Computed values

Zn0.4375Cd0.5625Se0.75Te0.25/InP on InP(110) was studied in HSE06 with spin–orbit coupling (remark: this method failed a lab check: barrier for electrons), where its electron barrier from the first layer into the second equals -0.034 eV.
Within HSE06 with spin–orbit coupling, an In₀.₁₂₅Al₀.₈₇₅As₀.₈₁₂₅Sb₀.₁₈₇₅/indium phosphide heterostructure on InP(001) is found to have an electron barrier from the first layer into the second of -0.514 eV, a hole barrier from the first layer into the second of 0.271 eV, a theoretical first layer's gap of 1.628 eV and a theoretical second layer's gap of 1.384 eV.
Within a dielectric-dependent hybrid with spin–orbit coupling, a lead titanate/potassium niobate heterostructure on KNbO₃(001) (remark: this method failed a lab check: barrier for electrons) is found to have an electron barrier from the first layer into the second of -0.469 eV.
an In₀.₂₅Al₀.₇₅As₀.₂₅P₀.₇₅/zinc selenide heterostructure on GaAs(110) was studied in HSE06 with spin–orbit coupling (remark: this method failed a lab check: barrier for electrons), where its electron barrier from the first layer into the second equals -0.069 eV.
Within HSE06 with spin–orbit coupling, a Zn₀.₀₆₂₅Cd₀.₇₅Mg₀.₁₈₇₅S/ZnS₀.₃₇₅Se₀.₃₁₂₅Te₀.₃₁₂₅ heterostructure on GaAs(110) is found to have an electron barrier from the first layer into the second of 0.535 eV, a hole barrier from the first layer into the second of -0.962 eV, a theoretical first layer's gap of 2.490 eV and a theoretical second layer's gap of 2.063 eV.
In0.75Al0.1875Ga0.0625As0.5P0.5/InP on InP(001) was studied in HSE06 with spin–orbit coupling, where its electron barrier from the first layer into the second equals -0.023 eV, its hole barrier from the first layer into the second equals 0.151 eV, its theoretical first layer's gap equals 1.256 eV and its theoretical second layer's gap equals 1.384 eV.
AlAs0.75P0.25/Al0.5Ga0.5As on GaAs(001) was studied in HSE06 with spin–orbit coupling, where its electron barrier from the first layer into the second equals 0.394 eV, its hole barrier from the first layer into the second equals -0.379 eV, its theoretical first layer's gap equals 1.941 eV and its theoretical second layer's gap equals 1.956 eV.
Within a dielectric-dependent hybrid with spin–orbit coupling, a β-Al₀.₂₅In₀.₅Ga₁.₂₅O₃/β-AlIn₀.₂₅Ga₀.₇₅O₃ heterostructure on β-Ga₂O₃(010) is found to have an electron barrier from the first layer into the second of 0.963 eV, a theoretical first layer's gap of 4.582 eV and a theoretical second layer's gap of 5.733 eV.